First-principles data

4H-carborundum, interstitial Ag, 4H, q = +1 by r2SCAN (remark: such values missed their lab check) -> average change in carbon 1s binding energy from its perfect-crystal value for 3 atoms 2.1 Å from the defect center (initial-state approximation) 0.99 eV, average change in carbon 1s binding energy from its perfect-crystal value for 3 atoms 2.5 Å from the defect center (initial-state approximation) 0.73 eV, average change in carbon 1s binding energy from its perfect-crystal value for 3 atoms 3.7 Å from the defect center (initial-state approximation) 0.41 eV